Simulation summary

Q: What does r2SCAN+rVV10 with HSE06 band edges give for a Fe (110) [Im-3m] contact to AlP (110) [F-43m] (remark: this method failed a lab check: a barrier's change between two metals on one substrate)?
A: The n-type Schottky barrier is 0.57 eV and the p-type Schottky barrier is 1.70 eV.

Task: estimate the r2SCAN+rVV10 with HSE06 band edges result for an Au (111) [Fm-3m] contact to CaI2 (0001) [P-3m1] (remark: this method failed a lab check: a barrier's change between two metals on one substrate).
Answer: n-type Schottky barrier 1.87 eV and p-type Schottky barrier 2.41 eV

Q: What does r2SCAN with HSE06 band edges give for ZrAs on AlGaN2(000-1) (remark: this method failed its lab check)?
A: The n-type Schottky barrier is 0.51 eV and the p-type Schottky barrier is 3.67 eV.

Task: estimate the r2SCAN with HSE06 band edges result for a ScRu/Si (001) Schottky contact (remark: this method failed its lab check).
Answer: n-type Schottky barrier 0.26 eV and p-type Schottky barrier 0.86 eV

Q: What does r2SCAN with HSE06 band edges give for a Ti2Ga/GaN (000-1) Schottky contact (remark: this method failed its lab check)?
A: The n-type Schottky barrier is 1.05 eV and the p-type Schottky barrier is 2.11 eV.

Task: estimate the r2SCAN with HSE06 band edges result for a NiSi/Si (001) Schottky contact, with segregated Pt (remark: this method failed its lab check).
Answer: n-type Schottky barrier 0.61 eV and p-type Schottky barrier 0.50 eV

Task: estimate the r2SCAN with HSE06 band edges result for a Mo8P5/InAs (001) Schottky contact (remark: this method failed its lab check).
Answer: n-type Schottky barrier -0.30 eV and p-type Schottky barrier 0.55 eV

Q: What does r2SCAN+rVV10 with HSE06 band edges give for monolayer MoTe2 on Ir(100) (remark: this method failed a lab check: a barrier's change between two contacts, against spectra)?
A: The n-type Schottky barrier is 0.785 eV and the p-type Schottky barrier is 0.591 eV.